Calculated properties

Formula; Space group; Case; lab value; Theory; Remark; Result
TaN; P-62m; S trapped at a vacancy of Ta, the lowest of the inequivalent Ta sites, S next to 1 Ta and 3 N, including the vacancy's formation, S taken from H2S with release of H2, removed Ta referred to the pure element; -; DFT (r2SCAN); not checked against measurements; "solution energy E_sol excluding zero-point energy 5.72 eV; heat of solution with zero-point correction 5.62 eV"
TiN; Fm-3m; (112) surface, unreconstructed, vicinal to Ti-ended (111), lowest-energy edge termination in PBEsol at midway chemical potentials, whose least coordinated atom is N with 3 neighbours, with 1.3 more N atoms per period than the crystal and its terraces would have; TiN (Fm-3m): work function 4.7 eV; r2SCAN+rVV10 on rescaled PBEsol geometries; "not checked against measurements; run without spin, though a magnetic state lies lower"; E_vac − EF 4.01 eV